Calculated properties

DFT (PBEsol) gives the (10-10) face of hexagonal LaAu<sub>2</sub>In (space group P6<sub>3</sub>/mmc, no. 194) (thickness t = 12.5 Å) a density of states within about 0.2 eV of the Fermi level of 0.623 states/eV per atom.
DFT (PBEsol) predicts that Zr substituting for Y (ZrY) in orthorhombic YNi<sub>5</sub>B<sub>2</sub> (space group Immm, no. 71) (1-in-4 replacement) has a substitution energy of -0.09 eV.
HISS gives the (11-20) face of trigonal Sr<sub>3</sub>SSe<sub>2</sub> (space group P-3m1, no. 164) (thickness t = 10.8 Å) an electron affinity of 1.89 eV.
r2SCAN meta-GGA predicts that the (110) surface of MgHfCuZn (space group F-43m) (4.5 Å film) has a work function of 3.95 eV.
DFT (PBEsol) predicts that a neutral Fe vacancy defect (VFe) (next to 4 Co and 4 Fe) in tetragonal MnFe<sub>3</sub>Co (space group I4mm, no. 107) (25 atoms per supercell) has a density of states within about 0.4 eV of the Fermi level of 1.039 states/eV per atom, a spin polarisation near the Fermi level of 16.41 %, a net spin moment of the cell of 44.97 μB and a largest spin moment on one atom of 2.563 μB.
vdW-DF3-opt1 predicts that a neutral Au antisite on the Sr site (AuSr) in tetragonal SrAuF<sub>4</sub> (space group I4/mcm, no. 140) (24 atoms per supercell) has a density of states within about 0.4 eV of the Fermi level of 0.436 states/eV per atom.
DFT (PBEsol) predicts that Al9NiPt5 (space group R3) has a volume of 15.5 Å³ per atom.
DFT (PBEsol) predicts that orthorhombic CaCdOS (space group Pmm2, no. 25) has a highest zone-centre vibration of the computed cell of 484.4 cm⁻¹.
DFT (PBEsol) predicts that the (110) face of tetragonal Sc<sub>5</sub>RhIn<sub>4</sub> (space group P4/mmm, no. 123) (thickness t = 8.9 Å) (remark: doubtful) has a density of states within about 0.2 eV of the Fermi level of 0.883 states/eV per atom.
r2SCAN meta-GGA gives Ba substituting for Sr in Sr2TiRuO6 (space group Fm-3m) (1 in 8) a lattice constant a of 7.852 Å, a mean distance from the doped site to its 12 nearest neighbours of 2.814 Å and a change in volume per atom of 0.791 %.
MS0 gives In2Ga6AsPSb6 (space group Imm2) (remark: doubtful: it includes the strain energy of another functional's geometry) an energy of formation of -0.16 eV per atom.
vdW-DF3-opt2 gives substitutional Bi on the Al site in AlTi3C (space group Pm-3m) (on 1 of 8 sublattice sites) (remark: doubtful: it includes the strain energy of another functional's geometry) a substitution energy of 0.91 eV.